We ran r2SCAN+rVV10 with HSE06 band edges on the ErSb(100)/Zr₃GeO₈(001) interface (remark: this method failed a lab check: a barrier's change between two metals on one substrate; 4f levels left out) and found that its Schottky barrier to the conduction band is 1.36 eV and its Schottky barrier to the valence band is 4.35 eV.